Calculated properties

compound & space group & theory & net magnetic moment μ [μB per atom] \\
\hline
ScTa2N3 & R-3m & DFT-r2SCAN & 0.00 \\
Ga4BeNiNa2As3 & R3m, #160 & DFT-r2SCAN & 0.00 \\
CuKS2 & P4/mbm, #127 & DFT-r2SCAN & 0.00 \\
W3Ge & Pm-3n, #223 & DFT-r2SCAN & 0.00 \\
VPdO2 & R-3m, #166 & DFT-r2SCAN & 0.00 \\
Ge2Sb2TeSe4 & P-3m1, #164 & HSE06+D3 & 0.00 \\
W2Si3O12 & P1, #1 & DFT-r2SCAN & 0.00 \\
Co6V2NbTi3CaNaSb8 & Pm, #6 & DFT-r2SCAN & 0.01 \\
Rh15FeO24 & P1, #1 & r2SCAN+U & 0.00 \\
SrZn(CN2)2 & Ccce & r2SCANh & 0.00 \\
SrCs3SiS4I & C2/c, #15 & DFT-r2SCAN & 0.00 \\
KSbO5H4 & P4/m, #83 & DFT-r2SCAN & 0.00 \\